Calculated properties

| formula | symmetry | system | functional | remark | result |
|---|---|---|---|---|---|
| scandium sesquitelluride (Sc$_{2}$Te$_{3}$) | Fddd | (001) surface plane, film thickness 12.2 Å | HISS | - | calculated minimum direct band gap 1.671 eV |
| Rb$_{2}$Na$_{3}$Br$_{5}$ | C2/m | - | PET-OMat-S (machine-learned potential) | - | volume per atom 34.2 Å³ per atom |
| ScTaCo$_{2}$Bi$_{2}$ | Pmn2$_{1}$ | (100) surface plane, film thickness 8.6 Å | SG4 | - | calculated minimum direct band gap 0.169 eV |
| LaZn$_{3}$In | C2/m | cadmium incorporated on the zinc sublattice (Cd$_{Zn}$) (4-fold site), 1 in every 18 substituted | DFT-PBEsol | - | density of states within about 0.4 eV of the Fermi energy 0.475 states/eV per atom |
| chalcopyrite copper indium disulfide | I$\bar{4}$2d | cadmium incorporated on the copper sublattice (Cd$_{Cu}$), Cd doping level: 10% | DFT-r2SCAN | - | lattice parameter a 5.568 Å; unit cell dimension c 11.24 Å; average bond length at the dopant site (4 nearest neighbors) 2.539 Å; relative change in volume per atom 2.705 % |
| Na$_{2}$NiSnO$_{4}$ | P2/m | neutral sodium vacancy (V$_{Na}$) (site 2 of 2), 32-atom host supercell | DFT-PBEsol | - | calculated max. energy gap near E$_{F}$ 0.425 eV; calculated E$_{gap}$ (HOMO-LUMO) 0.000 eV |
| InGa$_{5}$Te$_{4}$S$_{2}$ | Cm | two-dimensional crystal, layer count 1 | BEEF-vdW | doubtful | electron affinity χ 4.05 eV |
| MgLu$_{3}$Rh$_{3}$Cu$_{2}$ | Amm2 | - | DFT-r2SCAN | - | volume per atom 17.9 Å³ per atom |
| YbPdPb | P$\bar{6}$2m | (10$\bar{1}$0) surface plane, film thickness 13.5 Å | BEEF-vdW | - | work function 3.51 eV |
| La2CdAs4 | P-4m2 | - | r2SCAN-L | - | density of states within about 0.4 eV of the Fermi energy 0.248 states/eV per atom |
| HfW$_{4}$O$_{12}$ | I4/mmm | molybdenum incorporated on the tungsten sublattice (Mo$_{W}$), 1 in every 16 substituted | DFT-r2SCAN | - | lattice parameter a 7.605 Å; unit cell dimension c 7.283 Å; average bond length at the dopant site (6 nearest neighbors) 1.965 Å; relative change in volume per atom 0.000 % |
| La$_{3}$Pt$_{4}$Ge$_{2}$ | C2/m | - | DFT-PBEsol | - | enthalpy of formation -1.03 eV per atom |